First-principles data

According to rev-vdW-DF2, SiCl* on Mo3Si(110) (Si-terminated) with 11.8 O per nm² pre-adsorbed (surface cell area 1.35 nm²) (remark: this method missed its lab check on clean surfaces; the surface itself rearranges; the layer rearranges into a higher form than its reference, and a lower one may exist; an adsorbed state may be short-lived; the layer has a lower arrangement that the search missed; the clean surface was searched harder than the layer) has a ΔΔE_ads vs. clean surface (positive = weaker binding) of 0.81 eV.
According to RPBE//rev-vdW-DF2, SiH3N(CH3)2 on Si-terminated tetragonal WSi2(112) with 14.5 preadsorbed Si atoms/nm² (surface cell area 1.24 nm²) (remark: the same calculation in rev-vdW-DF2 missed its lab check on clean surfaces; the search may have missed a lower arrangement of the layer) has an adsorption energy ΔE_ads (exothermic negative) of -0.11 eV and a ΔΔE_ads vs. clean surface (positive = weaker binding) of 0.13 eV.
At the RPBE//rev-vdW-DF2 level, Si2H6 on Ni/Si-terminated NiSi(111) + 1.9 dmap/nm² precoverage (1.54 nm² cell, dmap: 1-dimethylamino-2-propoxide) (remark: the layer has a lower arrangement that the search missed; a rough estimate, and no saddle) shows an energy barrier for the molecule to penetrate the adlayer, relative to the gas phase of 1.82 eV.
According to transition-state theory with Eckart tunneling on PW6B95-D3(BJ)//ωB97X-D3(BJ), the protonolysis reaction SiBr3OCH3(g) + CH3OH(g) → SiBr2(OCH3)2(g) + HBr(g) (remark: the same calculation in ωB97M-V missed its lab check on rates) has a log10 k at 100 °C (high-pressure limit, k in cm³ molecule⁻¹ s⁻¹) of -22.7, a log10 k at 200 °C (high-pressure limit, k in cm³ molecule⁻¹ s⁻¹) of -21.1, a log10 k at 300 °C (high-pressure limit, k in cm³ molecule⁻¹ s⁻¹) of -20.1 and a log10 k at 400 °C (high-pressure limit, k in cm³ molecule⁻¹ s⁻¹) of -19.3.
According to PW6B95-D3(BJ)//ωB97X-D3(BJ), the bimolecular gas-phase exchange RhCl3 + BBr3 → RhBrCl2 + BBr2Cl (remark: not checked against measurements; a ground state's spin is unsure; a lower saddle may exist) has a ΔHTS (298 K, singlet, step 2 of 2, vs. separated reactants) of -89.5 kJ/mol.
At the r2SCAN meta-GGA level, PtAl2 in Fm-3m (fluorite-type structure, under a constant hydrostatic tension of 2 GPa, in tension along [100], other stresses relaxed, stress and strain counted from the hydrostatic state) (remark: past the first instability in r2SCAN) shows a transverse strain ε_[010] under an applied tensile strain of 40% of -10.5 %, a transverse strain ε_[010] under an applied tensile strain of 42.5% of -10.8 %, a transverse strain ε_[010] under an applied tensile strain of 45% of -11.0 %, a transverse strain ε_[010] under an applied tensile strain of 47.5% of -11.3 %, a transverse strain ε_[010] under an applied tensile strain of 50% of -11.5 % and a transverse strain ε_[010] under an applied tensile strain of 52.5% of -11.7 %.
According to HISS, an N vacancy near the interface of SiO2 on the polar faces of GaN (1.3 Å into the GaN from interface 1, the Ga face, (0001), of GaN against SiO2) (remark: one site in one model; a metastable level in HSE06; the defect moves or rebonds away from this site; includes a wider rearrangement of the stack; a lower state of another sort isn't counted; its rebonding leaves an atom further out short of a bond; the same calculation in HSE06 missed its lab check) has an E(+3/+2) − EV, with EV of GaN of 2.43 eV.
At the HSE06 on r2SCAN+rVV10 geometries level, polar orthorhombic (Pca21) Hf0.5Zr0.5O2 with Lu on 6.25% of the cation sites and compensating vacancies on 1.56% of the O sites ((111) thin film, in-plane biaxial strain -2%, one Hf15Zr15Lu2O63 quasirandom supercell, homogeneous ferroelectric switching along the polar/spacer layer-exchange path) shows a theoretical bandgap energy (at the transition state) of 5.2 eV.
According to PBE0-D3(BJ) on r2SCAN+rVV10 geometries, the reaction B-O + HBr → B-Br + H-O of one molecule with one B-O bond in BPSG dielectric containing three boron and two phosphorus atoms per 14 silicon atoms (represented by Si28B6P4O75) (mean of representative bonds, n = 3) (remark: the same calculation in r2SCAN+rVV10 missed its lab check on reaction energies; the glass is a bond-switching model; at some sites the attacked bond doesn't fully break) has a reaction energy relative to the gas-phase molecule and the pristine glass (negative = exothermic) of 0.70 eV.
According to r2SCAN+rVV10 on r2SCAN geometries, the recoil ejection of O from the surface of Ru(0001), with a quarter layer of O in hcp hollows (2×2) (recoil of the topmost O atom (3 O-Ru bonds to the surface) at 25° to the outward normal, random open azimuth, 1.01 nm² supercell at 0 K) (remark: the same calculation in r2SCAN missed its lab check on differences between elements' cohesive energies) has an energy to remove a neutral O atom to infinity without relaxation of 6.09 eV.
At the r2SCAN on HSE06 geometries level, substitutional iridium on the germanium site in rutile germania (charge 0, spin 1/2, about D2h symmetry, nucleus: O with 3 Ge at 1.86 to 1.92 Å, 3.47 Å from the atom with the most spin, mean of 4 alike) (remark: in a test radical the isotropic part was over 25% off the all-electron value) shows a ¹⁷O hyperfine coupling (Axx + Ayy + Azz)/3 of 0.87 MHz and an A_dip(¹⁷O) (A∥ = A_iso + 2A_dip) of 0.31 MHz.
According to r2SCAN+rVV10, a wurtzite AlN(0001) film sandwiched between Ti-terminated TiN(111) electrodes under short-circuit conditions (8 cation planes thick, rock-salt TiN strained to fit the film, abrupt single-domain model, with 1/3 N removed for each outermost cation at its top interface, polarized toward the top interface) (remark: not checked against measurements) has a zero-field surface-normal polarization of the local structure at mid-thickness (layered hexagonal P6₃/mmc phase taken as P = 0) of 134.8 μC/cm2, an out-of-plane strain εzz in the middle of the film (vs. bulk at the same in-plane lattice constants) of -0.1 % and a mean out-of-plane polar shift between the cation and anion sublattices in the bulk of 0.59 Å.
According to r2SCAN+rVV10, the reaction N-H* + TiCl4 → N-TiCl3* + HCl (first ligand exchange) on GaN(10-10), with one NH2 on each top Ga and one H on each top N (0.99 nm² cell) has a ΔZPE (adsorbed reactants → transition state) of 0.00 eV, a ΔZPE‡ relative to the separated reactants of 0.01 eV, a vibrational zero-point contribution to the adsorption energy ΔE_ads in the pre-reaction complex of 0.01 eV and a zero-point energy correction to the reaction energy (separated reactants to separated products) of -0.14 eV.
According to r2SCAN meta-GGA, Ta impurity at the bcc W Σ5 (310)[001] symmetric tilt GB (W-site substitution, solute areal density 1.26 nm⁻²) has a shortest tantalum-tungsten distance of 2.71 Å, a QTAIM (Bader) atomic charge of the Ta solute of 0.82 e and a grain boundary expansion relative to the clean boundary, measured along the boundary normal of 0.02 Å.
According to r2SCAN ΔSCF on r2SCAN+rVV10 geometries, a C atom (in C2H6N; bonded to 3 H and N; one of 2 alike) of reacted Ta(NMe2)5 (split into C6H18N3Ta (on Si) and 2 × C2H6N (on Si)) on bare Si(100) p(2×2) surface with tilted dimers (surface coverage 0.85 nm⁻²) (remark: not checked against measurements; other products may be lower) has a core-level C 1s binding-energy shift relative to C bonded to 3 H and N in gaseous Ta(NMe2)5 of -0.25 eV and an initial-state part of the C 1s shift (relative to C bonded to 3 H and N in gaseous Ta(NMe2)5) of 1.38 eV.
According to r2SCAN+rVV10, 180° domain wall on (010) in ferroelectric orthorhombic Pca2_1 HfO2 with N substituted for O at the wall (with the tetragonal pattern reversed and the polar layers in register, which is locally Pbca, at -2% biaxial strain across the polar axis, charge -1, defect at (0.25, 0.75, 0.25) of the non-polar parent's cell, 3-fold O site, one defect per 52 Å² of wall, wall moving with oxygen crossing the cation plane) (remark: not checked against measurements; uncorrected for its images' field, which can attract the wall) has a ΔE‡ of the domain-wall step through the defect, easier direction of 0.727 eV, a barrier to the wall stepping through the defect in the less favourable direction of 0.758 eV, a highest overall energy barrier for domain-wall motion past the defect in the easier direction of 0.773 eV and a highest overall energy barrier for domain-wall motion past the defect in the harder direction of 0.802 eV.
According to r2SCAN + transition-state theory with a kT/h prefactor, an O-vacancy defect near the SiO2/Si(001) interface, structure 3 (2.0 Å into the amorphous SiO2 from interface 1, total charge +1, reaction: among the atoms of Si-H-Si, a step that breaks Si-H and forms Si-Si and O-H) (remark: one path at one site in one model; a more direct path may be much lower; the products have a lower arrangement; not checked against measurements) has a log10 of the backward rate constant in s⁻¹, including ZPE correction, at 125 °C of -6.0 and a log10 of the backward rate constant in s⁻¹, including ZPE correction, at 400 °C of 2.0.
According to r2SCAN on HSE06 geometries, the calcium–niobium complex (Ca_Hf–Nb_Hf) in m-hafnia (charge -2, spin 1/2, about C1 symmetry, nucleus: Hf with 7 O at 2.05 to 2.24 Å, 3.41 Å from the atom with the most spin) has a net unpaired spin inside the atomic Voronoi polyhedron of 0.007 electrons.
According to transition-state theory on r2SCAN+rVV10, the reaction Si-O + HBr → Si-Br + H-O of one molecule with one Si-O bond in a-SiOCN containing 11 at.% H (Si40O40N18C10H14 cell) (attack on Si bonded to 2 O and 2 C, cleaving one typical 1.64 Å bond to O that bridges 2 Si at 120°) (remark: not checked against measurements; the glass is a bond-switching model; rough, as the saddle's unstable mode wasn't resolved; a higher saddle may lie on the way; no tunnelling or back reaction) has a log₁₀(k0/s⁻¹) at 900 °C, with the zero-point term absorbed into the prefactor k0 of 12.0.
According to HSE06 on r2SCAN geometries, an In atom (neighbours O at 2.06, 2.13, 2.16, 2.17 and 2.25 Å; nearest metal Zn at 3.05 Å; 5.23 Å from the defect) at an O vacancy holding one H (charge 0; as H on metal; the missing O was bonded to 2 Ga and 1 Zn; nearest metals Ga at 1.7 Å, Zn at 1.9 Å, Ga at 2.3 Å, Zn at 3.0 Å and In at 3.4 Å) in amorphous phase of In-Ga-Zn-O with 2:1:2 cation stoichiometry (remark: a learned potential made the glass; it may ionize in a larger cell; this form is never the stable one in HSE06) has a l = 0 component of the spin population in the atom's PAW augmentation sphere of 0.006 electrons, an atomic p spin population (PAW sphere) of 0.000 electrons and a local d spin magnetization in the PAW sphere of 0.000 electrons.
According to binary-encounter-Bethe (BEB) theory on G0W0 levels//ωB97X-D3(BJ), gaseous AlBr2I (name: dibromoiodoaluminium) (remark: this method missed its lab check) has a total electron-impact ionization cross section at the peak of 16.4 Å².
According to DFT (PBEsol), the band of the torsion of OH bonded to Si (mixed with the motion of the slab's own bonds; skeletal bend at Si bonded to four O; one mode per cell) at the reacting site after the step O-H* + SiMe3(NEt2) → O-SiMe2(NEt2)* + CH4 on amorphous SiO2 with 4.1 OH per nm² (1.5 nm² cell) (remark: not checked against measurements; one small patch, and a learned potential made the glass; the product may have lower forms; less sure, as it couples to atoms that were held) has an IR band intensity per simulation cell (electric field along the surface normal) of 3.4 km/mol.
According to r2SCAN meta-GGA, a regular near-interface C-C bond in SiO2/polar-face 4H-SiC (model 4) (1.1 Å into the 4H-SiC from interface 1, the Si face, (0001), of 4H-SiC against SiO2, total charge 0, reaction: C-C + H2O → C-OH + H-C) (remark: one path at one site in one model; not checked against measurements) has a forward barrier height of 3.17 eV, an Ea,rev of 1.95 eV and a ΔE = E_final − E_initial of 1.22 eV.
At the HSE06-D3(BJ)//r2SCAN+rVV10 level, the reaction Hf(NMe3)2* + 4 F* → Hf vacancy + HfF4(NMe3)2(g) at a top Hf atom (originally bonded to 6 F; already out on the surface, 6.3 Å from its lattice site) on F-covered monoclinic HfO2(-111), 18.3 F atoms/nm² (restructured surface, 1.31 nm² supercell) (remark: not checked against measurements; includes a rearrangement of the surface; the surface has many rebuilt forms, and lower ones may exist; the surface is metastable, as it has a lower form) shows an energy required for desorption of the etch product of 3.51 eV.
At the HSE06 hybrid DFT level, Al on Si's site next to Cl on C's site in 4H-SiC in P63mc (4H polytype, charge +1, spin 1/2, on the hexagonal site of C and the hexagonal site of Si, about Cs symmetry, nucleus: Si with 3 C at 1.83 Å, 1 Cl at 2.48 Å and 3 Si at 2.62 to 2.64 Å, with the most spin) (remark: the isotropic part lacks core polarization) shows a ²⁹Si isotropic hyperfine coupling constant of -112 MHz and a ²⁹Si dipolar hyperfine coupling T (A∥ = a_iso + 2T) of -44.9 MHz.
At the RPBE level, Pd hopping along the Rh/TiN coincidence interface (Rh(111) ∥ TiN(111), Ti-terminated) (domain-matched at 16:13 surface unit cells, 13.9° twist, TiN carrying strains of -0.4% and -0.4%) (remark: the same calculation in r2SCAN missed its lab check; an idealized interface; metastable, as the host can rebuild around the defect) shows a segregation energy referenced to the solute's lowest-energy site in bulk Rh (negative values favor segregation) of -0.16 eV.
At the optB88-vdW//rev-vdW-DF2 level, Al(N(CH3)2)2 adsorbed on Al/Rh-terminated RhAl(110) precovered with 11.9 Al per nm² (1.01 nm² cell) (remark: the same calculation in rev-vdW-DF2 missed its lab check on clean surfaces) shows a formation energy relative to Al(s), CH4(g), NH3(g) and H2(g) of 0.95 eV and a ΔΔE_ads vs. clean surface (positive = weaker binding) of 0.38 eV.
At the HSE06 on r2SCAN geometries level, an In atom (bonded to 6 O; 3.77 Å from the defect) at an O vacancy (charge +2; the missing O was bonded to 2 In and 1 Ga; nearest metals In at 1.4 Å, In at 2.5 Å, Zn at 2.9 Å, Ga at 3.0 Å and Zn at 3.3 Å) in amorphous phase of In-Ga-Zn-O with 5:1:3 cation stoichiometry (remark: such values missed their lab check, which had only other elements; a learned potential made the glass; includes a lasting rearrangement of the glass) shows a ¹¹⁵In NMR quadrupolar coupling parameter C_Q of -351 MHz.
According to HSE06 hybrid DFT, substitutional antimony on the selenium site in tetragonal MgSe2Zn in P-4m2 (atomically ordered alloy) (remark: a further charge may be stable; not checked against measurements) has a highest stable charge state of 3 e and a lowest stable net charge of -1 e.
At the r2SCAN meta-GGA level, a Ga atom (bonded to 4 O; 3.08 Å from the defect) at an O vacancy (charge 0; the missing O was bonded to 3 Ga; nearest metals Ga at 1.2 Å, Ga at 1.7 Å, Ga at 2.6 Å, Ga at 3.1 Å and Ga at 3.1 Å) in amorphous Ga-Zn oxide (Ga:Zn = 5:1) (remark: not checked against measurements; a learned potential made the glass; includes a lasting rearrangement of the glass; with the core hole its sign may differ) shows a ΔEB(Ga 1s, initial state) with respect to the pristine-film Ga average of -0.04 eV and a change in the atom's initial-state Ga 1s binding energy on introducing the defect of 0.00 eV.
At the transition-state theory on RPBE with r2SCAN+rVV10's prefactor level, a single bismuth adatom at an A-type step, with its square microfacet, on Au(111) (remark: the same calculation in r2SCAN+rVV10 missed its lab check on barriers; the prefactor is assumed, and may be tenfold off; only a scale, as the barrier is under 3 kT) shows a single-path rate of adatom descent at the step via atomic exchange at 25 °C of 2.2e+11 s⁻¹, a single-path rate of adatom descent at the step via atomic exchange at 100 °C of 3.3e+11 s⁻¹, a single-path rate of adatom descent at the step via atomic exchange at 250 °C of 5.3e+11 s⁻¹ and a single-path rate of adatom descent at the step via atomic exchange at 400 °C of 6.8e+11 s⁻¹.
At the r2SCAN molecular dynamics level, the recoil ejection of Mo from the surface of clean Mo(110) surface after addition of 14.3 H/nm² (kick along the outward normal to Mo, 10 Mo-Mo and 3 Mo-H bonds to the surface, 1.08 Å below the highest atom, 0.84 nm² cell at 0 K, one trajectory at 8.582 eV recoil) shows a local magnetic moment in the atomic spheres of the Mo at 134.97 fs of 4.43 μ_B and a local magnetic moment in the atomic spheres of the Mo at 176.77 fs of 4.51 μ_B.